Compound & Space group & Case & Method & Remark & Result \\
\hline
(101) face of alpha-cristobalite SiO$_2$ carrying 4.9 hydroxyls per square nanometre as single silanols & - & C atom (in a molecule with no bond to the surface; bonded to 2 H and 2 C; one of 2 alike) of intact adsorbed (1,3-cyclohexadiene)(methylcyclopentadienyl)iridium, coverage 0.61 per nm² & r2SCAN+rVV10 & - & shortest C–H bond length 1.09 Å; max. C-H bond distance 1.10 Å; smallest bond length d(C–C) 1.52 Å; maximum C–C bond length 1.53 Å; height along the surface normal, measured from the adsorbate-free slab's topmost heavy atom 3.6 Å \\
RhAl & Pm$\bar{3}$m, #221 & Ti$_\text{Al}$ & r²SCAN & not checked against measurements & heat of solution of titanium (references: bulk Ti and bulk Al) 0.48 eV \\
aniline adsorbed on Ge(111), with one H on each top Ge atom & - & coverage 0.80 per nm², intact & rev-vdW-DF2//r2SCAN+rVV10 & not checked against measurements & E$_{ad}$ (negative values indicate attraction to the surface) -0.39 eV \\
a-Ga-Zn-O (cation ratio Ga:Zn = 1:1) & - & O atom (bonded to 2 Ga and 2 Zn; 3.73 Å from the defect) at interstitial H (charge +1; as a hydroxyl; nearest metals Ga at 2.4 Å, Zn at 2.6 Å, Ga at 3.2 Å, Zn at 3.4 Å and Zn at 3.6 Å) & r²SCAN & such values missed their lab check; a learned potential made the glass; includes a lasting rearrangement of the glass & ¹⁷O quadrupole coupling constant (C_Q) 3.13 MHz; EFG asymmetry parameter η 0.20 \\
hydroxylated bixbyite Y$_2$O$_3$(111), with 3.1 bridging OH per nm², after replacing 2.1 OH per nm² by Br & - & reaction OH(surface) + HBr(g) → Br(surface) + H2O(g), 1.94 nm² cell & RPBE//r2SCAN+rVV10 & not checked against measurements & average reaction energy from zero to this coverage -0.80 eV; incremental reaction energy, averaged from 1.0 per nm² up to this coverage -0.62 eV \\
amorphous HfO$_2$ on an amorphous InGaZn$_4$O$_7$ substrate & - & O atom (bonded to 1 Zn at 1.97 Å and 2 Hf at 2.00 to 2.18 Å; 3.5 Å from the defect's centre; 1.2 Å into the amorphous HfO2 from the interface) at an O vacancy (charge 0; 2.0 Å into the amorphous InGaZn4O7 from the interface) in a stack & HSE06 ΔSCF & atoms' shifts narrowly missed their lab check; one small model of the interface; includes a wider rearrangement of the stack; atoms move off their sites & core-level shift (CLS) of O 1s from its mean binding energy inside the pristine (defect-free) amorphous HfO$_2$ 0.05 eV \\
crystalline GaSb (F-43m) containing 6.25 O_Sb impurities per hundred Sb sites (1.1×10²¹ cm⁻³) & - & periodic array of neutral dopants, at the undoped r2SCAN+rVV10 lattice, site symmetry 3m, no spin-orbit coupling & TASK on r2SCAN geometries & not checked against measurements; another form is close in energy, and other methods may prefer it; its carriers are neither clearly free nor bound & position of the L conduction-band minimum relative to E$_c$ before doping 0.225 eV; Δ-valley energy at 0.81 Γ–X relative to the CBM (undoped) 0.683 eV \\
antipolar Pbca phase of HfO$_2$ with Sr and Mo substituted on 3.12% and 3.12% of the cation sites, respectively & - & stress-free, one quasi-random Hf30SrMoO64 cell & HSE06 on r2SCAN+rVV10 geometries & not checked against measurements & relative energy (polar Pca2_1 phase = 0) -12.6 meV per formula unit \\
Ru$_{36}$Mo$_{54}$N$_{10}$ in amorphous form & - & melt-quenched, atoms at rest & r2SCAN + Kubo-Greenwood on PBEsol geometries & this method missed its lab check on glasses; a learned potential made the glass & residual resistivity ρ$_0$ 117 μΩ cm \\
clean Co(0001) & - & ordered monolayer of the phosphonic acid C7H9O3P (R-PO(OH)2 → RPO3H* + ½ H2, R = benzyl), 3.17 molecules per nm², 1 per cell & optB88-vdW on rev-vdW-DF2 geometries & this kind of calculation missed its lab check; such changes were mostly too negative; noisy by about 0.05 eV & coating-induced work function change -1.75 eV \\
ZrO$_2$ in the tetragonal P42/nmc structure with V replacing 3.12% of the cations and N replacing 1.56% of the anions & - & stress-free, one quasi-random Zr31VO63N cell & DFT-LDA & not checked against measurements & short lattice constant of the pseudocubic cell 5.032 Å; second-longest pseudocubic lattice parameter 5.032 Å; length of the longest pseudocubic cell edge 5.100 Å \\
a-In-Zn-O (cation ratio In:Zn = 5:1) & - & O atom (bonded to 4 In; 2.58 Å from the defect) at an O vacancy (charge +2; the missing O was bonded to 3 In; nearest metals In at 2.3 Å, In at 2.5 Å, In at 3.2 Å, In at 3.6 Å and In at 3.7 Å) & r²SCAN & not checked against measurements; a learned potential made the glass; includes a lasting rearrangement of the glass; without the cell's charged background, about 0.2 eV higher per unit of positive charge; with the core hole its sign may differ & O 1s binding energy shift in the initial-state approximation, relative to the O mean in the pristine film 0.55 eV; O 1s BE shift (initial state only, same atom, defective minus pristine) 0.06 eV \\